Computed values

When the cubic NaCl (110)/hexagonal GaN (11-20) interface is calculated with r2SCAN+rVV10, the work of separation per unit area is 0.613 J m-2, the minimum distance across the interface d_min is 2.26 Å and the interface dipole is -1.65 eV. We ran r2SCAN+rVV10 on P4/mbm Hf3Ge2(110) on F-43m AlSb(110) and found that its minimum distance across the interface d_min is 2.48 Å and its interface dipole is 0.00974 eV. When the fluorite CaF2 (110)/orthorhombic YAlO3 (100) heterojunction, lattice match 2 is calculated with r2SCAN+rVV10 with HSE06 band edges, the VBO (CaF2 − YAlO3) is -1.67 eV and the CBO (CaF2 − YAlO3) is 0.471 eV. We ran r2SCAN+rVV10 on the cubic LiBr (100)/monoclinic ZrSe3 (001) interface and found that its work of separation per unit area is 0.224 J m-2, its minimum distance across the interface d_min is 3.42 Å and its interface dipole is 0.137 eV. We ran r²SCAN on Sn2Ti6N (No. 139) and found that its E_f is -0.7 eV per atom. When Cmcm Pd3Te2(110) on P63mc AlN(10-10) is calculated with r2SCAN+rVV10 with HSE06 band edges (remark: this method failed a lab check: a barrier's change between two metals on one substrate), the barrier height Φ_Bn is 3.26 eV and the barrier height Φ_Bp is 2.39 eV. When the rhombohedral NaErS2 (10-14)/rock-salt LiF (100) heterojunction is calculated with r2SCAN+rVV10 with HSE06 band edges (remark: 4f levels left out), the VBO (NaErS2 − LiF) is 4.85 eV and the CBO (NaErS2 − LiF) is -3.86 eV. We ran HSE06 + spin-orbit coupling on the interface of In0.1875Ga0.8125As0.6875Sb0.3125 with Al0.5Ga0.5As0.5Sb0.5, pseudomorphic on InP(001) and found that its CBO (Al0.5Ga0.5As0.5Sb0.5 − In0.1875Ga0.8125As0.6875Sb0.3125) is 0.753 eV, its VBO (In0.1875Ga0.8125As0.6875Sb0.3125 − Al0.5Ga0.5As0.5Sb0.5) is 0.140 eV, its calculated bandgap of In0.1875Ga0.8125As0.6875Sb0.3125 is 0.569 eV and its calculated bandgap of Al0.5Ga0.5As0.5Sb0.5 is 1.46 eV.